DFT results

At the r2SCAN level, CaLi2C [P6/mmm, #191] shows a magnetic moment of 0.00 μB/atom.
At the r2SCAN+rVV10 level, MgAgAs-type PdErSb shows a volume of 22.8 Å³/atom.
At the r2SCAN level, Rh2Ni4Hf5As6 [Cm, #8] shows a calculated least direct gap of 0.90 eV.
At the r2SCAN+U level, V4LiO5 [P-1, #2] shows a volume of 9.5 Å³/atom.
At the r2SCAN+rVV10 level, CrNaBr3 [P21/c, #14] shows a volume of 24.9 Å³/atom.
At the r2SCAN+rVV10 level, AuTlAs [P21/c] shows a bulk modulus of 43 GPa.
At the r2SCAN level, RuNd2NaO6 [P21/c, #14] shows a density of 6.55 g/cm³ and an energy above competing phases of -31 meV/atom.
According to r2SCAN, BaLiI2Br [Cmcm, #63] has a magnetic moment of 0.00 μB/atom.
According to r2SCAN, Nb2CuNaO6 [R3, #146] has a magnetic moment of 0.00 μB/atom.
According to r2SCAN, BeLa2O4 [P21/m, #11] has a calculated band gap of 4.48 eV.
At the r2SCAN level, VNiO3 [P-1, #2] shows a density of 5.40 g/cm³.
At the r2SCAN level, cubic perovskite CsCaBr3 [Pm-3m] shows a density of 3.68 g/cm³, an energy above competing phases of -16 meV/atom and a cohesive energy of 3.61 eV/atom. In experiments on CsCaBr3 (Pm-3m), the density is 3.72 g/cm³ (Eu2+-doped).
According to G₀W₀@r2SCAN, K3RbS2 [P-4m2, #115] has a least direct gap by G0W0 from r2SCAN of 4.17 eV and an excess of the least direct gap over the band gap by G0W0 from r2SCAN of 0.08 eV.
At the PBE level, Al2Ca3Ge2 [Immm, #71] shows a density of 3.02 g/cm³, an energy above competing phases of -3 meV/atom, a cohesive energy of 3.39 eV/atom and a states at Fermi level of 0.26 per eV per atom.
At the r2SCAN+rVV10 level, Be2Cu5I9 [P1, #1] shows a formation energy of -0.34 eV/atom.
At the HSE06 level, HfFe3Ba4O12 [Cm, #8] shows a volume of 13.0 Å³/atom.